{"compound": "the reaction Rh(hfac)* + H* → Rh* + Hhfac* on Rh(211)", "system": "Hhfac: hexafluoroacetylacetone (enol), hfac: hexafluoroacetylacetonate", "method": "RPBE//rev-vdW-DF2", "remark": "the saddle is only one stage's, and another may be higher; DFT didn't follow the whole path", "E_a relative to separately adsorbed reactants [eV]": 1.05}
{"compound": "the reaction cyclo[CCHCH(O)CHCHCH]* + O* → cyclo[CCCH(O)CHCHCH]* + OH* on Mo(321)", "method": "r²SCAN+rVV10//rev-vdW-DF2", "remark": "the same calculation in rev-vdW-DF2 missed its lab check", "E_a relative to separately adsorbed reactants [eV]": 1.22}
{"compound": "reaction CH₃C(O)₂CHC(CH)O* + O* → CH₃C(O)₂CHC(C)O* + OH* on the Ru(101̄1) surface", "method": "RPBE//rev-vdW-DF2", "E_a relative to separately adsorbed reactants [eV]": 1.68}